triclinic Ni7PdSi8 (P-1), neutral palladium vacancy (VPd), Pd-rich
functional: r2SCAN
formation energy of the unrelaxed defect: 2.59 eV
ΔM_tot: 0.0 Bohr magnetons

orthorhombic MnPd2 (Pnma), neutral manganese vacancy (VMn), Mn-rich
functional: r2SCAN
formation energy of the unrelaxed defect: 2.71 eV
ΔM_tot: 4.9 Bohr magnetons

tetragonal NaCuO (I4/mmm), neutral oxygen vacancy (VO), O-rich
functional: r2SCAN
formation energy of the unrelaxed defect: 4.63 eV
ΔM_tot: 0.0 Bohr magnetons

orthorhombic Hf3Ni4Ge4 (Immm), neutral nickel vacancy (VNi), Ni-rich
functional: r2SCAN
formation energy of the unrelaxed defect: 1.47 eV
ΔM_tot: 0.0 Bohr magnetons

cubic MgIn3 (Pm-3m), neutral indium vacancy (VIn), In-rich
functional: r2SCAN
formation energy of the unrelaxed defect: 0.52 eV

monoclinic Ag3SnP7 (P21/m), neutral phosphorus vacancy (VP), Wyckoff position 4f at (0.28, 0.09, 0.2), in the P-rich limit
functional: r2SCAN
formation energy of the unrelaxed defect: 2.00 eV
ΔM_tot: 1 Bohr magnetons

orthorhombic SrNi5P3 (Cmcm), neutral nickel vacancy (VNi), Wyckoff 4a, (x, y, z) = (0, 0, 0), Ni-rich chemical potentials
functional: r2SCAN
formation energy of the unrelaxed defect: 1.12 eV
ΔM_tot: 0.0 Bohr magnetons

SmMgPt (P-62m), neutral Pt vacancy, site 2d at 1/3 2/3 0.5, Pt-rich
functional: r2SCAN
formation energy of the unrelaxed defect: 3.23 eV
change in total magnetic moment excluding 4f moments: 0.0 Bohr magnetons

Ruddlesden-Popper Sr2FeO4, neutral oxygen vacancy (VO), 4c site (0, 0.5, 0), under O-rich conditions
functional: r2SCAN+U
formation energy of the unrelaxed defect: 3.07 eV
ΔM_tot: 2 Bohr magnetons

tetragonal Ag3CuIn4Te8 (P-4), neutral indium vacancy (VIn), at (0, 0.5, 0.75), Wyckoff 2g, in the In-rich regime
functional: r2SCAN+rVV10
formation energy of the unrelaxed defect: 3.19 eV

monoclinic CuPdP2O7 (C2/c), neutral oxygen vacancy (VO), Wyckoff position 8f (0.12, 0.16, 0.4), in the O-rich limit
functional: r2SCAN
formation energy of the unrelaxed defect: 4.60 eV
ΔM_tot: 0.0 Bohr magnetons

trirutile zinc tantalate, neutral tantalum vacancy (VTa), Ta-rich
functional: r2SCAN
formation energy of the unrelaxed defect: 19.83 eV
ΔM_tot: 1 Bohr magnetons